DFT results

formula	case	theory	remark	shift of the mean ΔBE (O 1s − In 3d) from its value in crystalline In2O3 [eV]	average O 1s − Ga 2p core-level binding energy difference minus that of crystalline β-Ga2O3 [eV]	shift of the mean ΔBE (O 1s − Zn 2p) from its value in crystalline ZnO [eV]
amorphous InGaZnO4 of low density (5.24 g/cm³)	defect-free, quenched sample 7	r²SCAN ΔSCF	such values missed their lab check; a learned potential made the glass	0.29	-0.14	-0.12